Computed values

Al6 As4 P1 Sb1 [P3m1, No. 156]; PET-OMAD-S (machine-learned potential); elastic stiffness c44: 28.56 GPa; VRH Poisson's ratio: 0.289; Vickers hardness HV from an empirical formula: 4.917 GPa; aggregate compressional wave velocity VP: 5.497 km s⁻¹; polycrystalline transverse sound velocity: 2.993 km s⁻¹; Debye temperature ΘD from the average sound velocity: 347.6 K
BiAlO2S [P4mm]; DFT (LDA); K0: 119 GPa
Hg5Se4Te [R3m], -2.4% uniaxial strain along [0001]; Stillinger-Weber (force field); strain energy: 2.913 meV atom⁻¹; uniaxial normal stress (compression negative): -1.313 GPa
Ca2 La2 Ru1 [P4/mmm, No. 123]; mBEEF; density of electronic states g(E) within roughly 0.4 eV on either side of the Fermi level: 0.925 states/eV per atom
Ga2In2As2PSb [P2]; DFT (LDA) (remark: doubtful: it includes the strain energy of another functional's geometry); heat of formation: -0.18 eV/atom
Ge1 Nb1 Ti1 [P6̄2m, No. 189]; MACE-MPA-0 (machine-learned potential); heat of formation: -0.59 eV/atom
B1 Be1 Ga1 [F4̄3m, No. 216]; vdW-DF2; lowest optical phonon frequency at Γ (imaginary shown as negative): 304.6 cm⁻¹
4Hb-TaS₂ [P6₃/mmc, No. 194], biaxially strained by -1.5% in the (112̄0) plane; HSE03; density of electronic states g(E) within roughly 0.4 eV on either side of the Fermi level: 0.449 states/eV per atom
Ag1 Sb1 [Amm2, No. 38]; DFT-r2SCAN; density of electronic states g(E) within roughly 0.2 eV on either side of the Fermi level: 0.461 states/eV per atom
Cu1 V1 [P4/mmm, No. 123]; DFT-HSE06 (remark: without LO-TO splitting); ω_max(Γ): 280 cm⁻¹
Ag1 As1 F4 [P4/mmm, No. 123]; DFT-HSE06; computed min. direct gap: 3.421 eV
Mn1 Te4 Zn3 [P4̄2m, No. 111], biaxially strained by +1.6% in the (110) plane; DFT-r2SCAN; maximum zone-centre vibrational frequency of the computational cell: 205.7 cm⁻¹; maximum spin magnetic moment on a single atom: 4.499 μ_B; strain energy: 3.998 meV atom⁻¹; average in-plane stress (σxx + σyy)/2 (tensile > 0): 1.355 GPa